Calculated properties

[HSE06] GaAl2PSb2 (space group Imm2): lattice parameter a = 4.191 angstrom, lattice parameter b = 12.57 angstrom, c-axis length = 5.925 angstrom, D_calc = 4.237 g/cc, average distance from each atom to its closest neighbor = 2.475 angstrom, mean interatomic distance between gallium and its 4 nearest neighbouring atoms = 2.554 angstrom
[PBEsol] MnPtNi₂ (space group I4̄m2, no. 119), Cu at the Pt position (Cu_Pt), 1 out of 8: lattice parameter a = 3.611 angstrom, c-axis length = 7.290 angstrom, average nearest-neighbor distance at the 12-coordinate dopant site = 2.529 angstrom, relative change in volume per atom = -0.908 %
[r2SCAN] ordered In₀.₈₇₅Ga₀.₁₂₅As (space group Cmm2, no. 35): lattice parameter a = 8.566 angstrom, lattice parameter b = 17.11 angstrom, c-axis length = 6.047 angstrom
[HSE06] Ca₂AgBiS₄ (space group P2/m, no. 10): lattice parameter a = 6.908 angstrom, lattice parameter b = 4.039 angstrom, c-axis length = 6.971 angstrom, D_calc = 4.753 g/cc, average distance from each atom to its closest neighbor = 2.819 angstrom, mean interatomic distance between bismuth and its 6 nearest neighbouring atoms = 2.822 angstrom
[r2SCAN] MnRhSi (space group Pnma, no. 62), Au at the Rh position (Au_Rh), 1 out of 8: lattice parameter a = 6.194 angstrom, lattice parameter b = 3.790 angstrom, c-axis length = 7.210 angstrom, average nearest-neighbor distance at the 4-coordinate dopant site = 2.487 angstrom, relative change in volume per atom = 1.376 %
[r2SCAN] La₂Ni₄AgGe₃ (space group C222, no. 21): lattice parameter a = 5.981 angstrom, lattice parameter b = 6.003 angstrom, c-axis length = 9.719 angstrom
[r2SCAN] RhPtCu2 (space group P4/mmm): lattice parameter a = 3.846 angstrom, c-axis length = 3.550 angstrom
[HSE06] Ga3Al4N7 (space group R-3m), In substituting for Ga (site 1 of 2), 16.7% In: lattice parameter a = 2.927 angstrom, c-axis length = 50.37 angstrom, average nearest-neighbor distance at the 6-coordinate dopant site = 2.237 angstrom, relative change in volume per atom = 2.534 %